bare Cu(111), reaction Si(nPr)Cl3 → SiC3H7Cl2* + Cl* (Si(nPr)Cl3 = trichloro(propyl)silane), 0.88 nm² cell by r2SCAN+rVV10 (remark: not checked against measurements) -> ΔE_rxn (separated reactants → adsorbed products) -1.48 eV